Cd-doped polar orthorhombic ZrO2 (Pca2₁) with Cd on 3.12% of cation sites and charge-compensating vacancies on 1.56% of O sites, fully relaxed at zero stress, one Zr31CdO63 special quasirandom structure, uniform switching path that exchanges the polar and spacer layers / r2SCAN+rVV10 / mean anion displacement between the two polarization states, relative to the cations: 0.551 Å / effective charge per anion over the polarisation reversal path: -1.97 e
HfO2 (Pca2₁), (001) thin film, -1% biaxial misfit strain, collective polarization reversal with the roles of the polar and spacer layers interchanged / r2SCAN+rVV10 / mean anion displacement between the two polarization states, relative to the cations: 0.588 Å / effective charge per anion over the polarisation reversal path: -1.98 e
wurtzite AlN co-doped with Zn (4.17% of cation sites) and V (2.08% of cation sites), zero stress, single Al45Zn2VN48 SQS, homogeneous polarization switching via the nonpolar h-BN-like phase / r2SCAN+rVV10 / mean anion displacement between the two polarization states, relative to the cations: 1.179 Å / effective charge per anion over the polarisation reversal path: -2.97 e
Hf0.5Zr0.5O2 (Pca2₁), (001) thin film, in-plane biaxial strain -2%, one Hf16Zr16O64 quasirandom supercell, homogeneous ferroelectric switching along the Pbcm path in which O²⁻ penetrates the cation planes / r2SCAN+rVV10 / mean anion displacement between the two polarization states, relative to the cations: 0.677 Å / effective charge per anion over the polarisation reversal path: -1.97 e
Al-doped polar orthorhombic Hf0.5Zr0.5O2 (Pca2₁) with Al on 6.25% of cation sites and charge-compensating vacancies on 1.56% of O sites, (001) thin film, in-plane biaxial strain -1%, one Hf15Zr15Al2O63 quasirandom supercell, homogeneous ferroelectric switching along the Pbcm path in which O²⁻ penetrates the cation planes / r2SCAN+rVV10 / mean anion displacement between the two polarization states, relative to the cations: 0.744 Å / effective charge per anion over the polarisation reversal path: -1.99 e
B-doped polar orthorhombic Hf0.5Zr0.5O2 (Pca2₁) with B on 12.5% of cation sites and charge-compensating vacancies on 3.12% of O sites, zero stress, single Hf14Zr14B4O62 SQS, homogeneous polarization switching via the tetragonal phase / r2SCAN+rVV10 (remark: the tetragonal structure is no minimum here, so the path may pass by others) / mean anion displacement between the two polarization states, relative to the cations: 0.452 Å / effective charge per anion over the polarisation reversal path: -1.96 e
polar orthorhombic (space group No. 29) HfO2 with Si on 6.25% of cation sites, the dopants arranged to fill adjacent cation planes normal to c in turn, zero stress, Hf30Si2O64 supercell, homogeneous switching with the polar and spacer layers exchanging roles / r2SCAN+rVV10 / mean anion displacement between the two polarization states, relative to the cations: 0.489 Å / effective charge per anion over the polarisation reversal path: -1.94 e
wurtzite AlN with Zn on 8.33% of the cation sites and Si on 8.33% of the cation sites, (0001) film at -2% biaxial strain, one quasi-random Al40Zn4Si4N48 cell, uniform polarization reversal through the layered hexagonal structure / r2SCAN+rVV10 / mean anion displacement between the two polarization states, relative to the cations: 1.258 Å / effective charge per anion over the polarisation reversal path: -2.92 e
wurtzite AlN with Mg on 16.7% of the cation sites and Hf on 16.7% of the cation sites, stress-free, one quasi-random Al32Mg8Hf8N48 cell, uniform polarization reversal through the layered hexagonal structure / r2SCAN+rVV10 / mean anion displacement between the two polarization states, relative to the cations: 1.106 Å / effective charge per anion over the polarisation reversal path: -3.00 e
polar orthorhombic (Pca21) HfO2 with Ce on 6.25% of the cation sites, (111) film at +3% biaxial strain, one quasi-random Hf30Ce2O64 cell, uniform polarization reversal through the tetragonal structure / r2SCAN+rVV10 (remark: the tetragonal structure is distorted) / mean anion displacement between the two polarization states, relative to the cations: 0.477 Å / effective charge per anion over the polarisation reversal path: -1.91 e
Sc-doped polar orthorhombic Hf0.5Zr0.5O2 (Pca2₁) with Sc on 6.25% of cation sites and charge-compensating vacancies on 1.56% of O sites, (111)-oriented film at -2% epitaxial strain, biaxial, one Hf15Zr15Sc2O63 special quasirandom structure, uniform switching in which polar layers become spacers and vice versa / r2SCAN+rVV10 / mean anion displacement between the two polarization states, relative to the cations: 0.576 Å / effective charge per anion over the polarisation reversal path: -1.97 e
Pca2₁ HfO2 with 3.12% Ta on cation sites and 1.56% N on anion sites, fully relaxed at zero stress, one Hf31TaO63N special quasirandom structure, uniform switching path that exchanges the polar and spacer layers / r2SCAN+rVV10 / mean anion displacement between the two polarization states, relative to the cations: 0.573 Å / effective charge per anion over the polarisation reversal path: -1.96 e
La-doped wurtzite AlN (25% of cations replaced), dopants in full columns along [0001], stress: 0, cell: Al36La12N48, polarization switching: homogeneous, path: via layered hexagonal / r2SCAN+rVV10 / mean anion displacement between the two polarization states, relative to the cations: 1.218 Å / effective charge per anion over the polarisation reversal path: -2.94 e
wurtzite AlN alloyed with Nd at 25% of the cation sites, zero stress, single Al36Nd12N48 SQS, homogeneous polarization switching via the nonpolar h-BN-like phase / r2SCAN+rVV10 / mean anion displacement between the two polarization states, relative to the cations: 1.198 Å / effective charge per anion over the polarisation reversal path: -2.96 e
polar orthorhombic (Pca21) ZrO2 with Ti on 3.12% of the cation sites, fully relaxed at zero stress, one Zr31TiO64 special quasirandom structure, uniform switching path that exchanges the polar and spacer layers / r2SCAN+rVV10 / mean anion displacement between the two polarization states, relative to the cations: 0.569 Å / effective charge per anion over the polarisation reversal path: -1.97 e
Mg-doped polar orthorhombic ZrO2 (Pca2₁) with Mg on 3.12% of cation sites and charge-compensating vacancies on 1.56% of O sites, (001) thin film, in-plane biaxial strain +2%, one Zr31MgO63 quasirandom supercell, homogeneous ferroelectric switching along the Pbcm path in which O²⁻ penetrates the cation planes / r2SCAN+rVV10 / mean anion displacement between the two polarization states, relative to the cations: 0.746 Å / effective charge per anion over the polarisation reversal path: -2.05 e
Sb-doped polar orthorhombic ZrO2 (Pca2₁) with Sb on 6.25% of cation sites and charge-compensating vacancies on 1.56% of O sites, zero stress, single Zr30Sb2O63 SQS, homogeneous polarization switching via the tetragonal phase / r2SCAN+rVV10 / mean anion displacement between the two polarization states, relative to the cations: 0.497 Å / effective charge per anion over the polarisation reversal path: -1.97 e
polar orthorhombic (Pca21) ZrO2 with Ti on 6.25% of the cation sites, (001) film, -2% biaxial strain, Zr30Ti2O64 SQS cell, homogeneous polarization switching via the tetragonal phase / r2SCAN+rVV10 / mean anion displacement between the two polarization states, relative to the cations: 0.612 Å / effective charge per anion over the polarisation reversal path: -2.05 e
polar orthorhombic (Pca21) Hf0.5Zr0.5O2 with Sn on 12.5% of the cation sites, fully relaxed at zero stress, one Hf14Zr14Sn4O64 special quasirandom structure, uniform switching path that exchanges the polar and spacer layers / r2SCAN+rVV10 / mean anion displacement between the two polarization states, relative to the cations: 0.536 Å / effective charge per anion over the polarisation reversal path: -1.93 e
polar orthorhombic (Pca21) Hf0.5Zr0.5O2 with Ge on 6.25% of the cation sites, (111)-oriented film at 0% epitaxial strain, biaxial, one Hf15Zr15Ge2O64 special quasirandom structure, uniform switching in which polar layers become spacers and vice versa / r2SCAN+rVV10 / mean anion displacement between the two polarization states, relative to the cations: 0.481 Å / effective charge per anion over the polarisation reversal path: -1.93 e
polar orthorhombic (space group No. 29) HfO2 with Sn on 3.12% of cation sites and uncompensated V_O on 3.12% of the O sublattice, zero stress, single Hf31SnO62 SQS, homogeneous polarization switching via Pbcm, O ions crossing the cation planes / r2SCAN+rVV10 / mean anion displacement between the two polarization states, relative to the cations: 0.689 Å / effective charge per anion over the polarisation reversal path: -2.15 e
ZrO2 (Pca2₁), (111) thin film, +3% biaxial misfit strain, collective polarization reversal with the roles of the polar and spacer layers interchanged / r2SCAN+rVV10 / mean anion displacement between the two polarization states, relative to the cations: 0.478 Å / effective charge per anion over the polarisation reversal path: -1.95 e
polar orthorhombic (Pca21) Hf0.5Zr0.5O2 with Ti on 6.25% of the cation sites, (111)-oriented film at -3% epitaxial strain, biaxial, one Hf15Zr15Ti2O64 special quasirandom structure, uniform switching in which polar layers become spacers and vice versa / r2SCAN+rVV10 / mean anion displacement between the two polarization states, relative to the cations: 0.616 Å / effective charge per anion over the polarisation reversal path: -1.97 e
wurtzite AlN co-doped with Mg (8.33% of cation sites) and Si (8.33% of cation sites), zero stress, single Al40Mg4Si4N48 SQS, homogeneous polarization switching via the nonpolar h-BN-like phase / r2SCAN+rVV10 / mean anion displacement between the two polarization states, relative to the cations: 1.180 Å / effective charge per anion over the polarisation reversal path: -2.98 e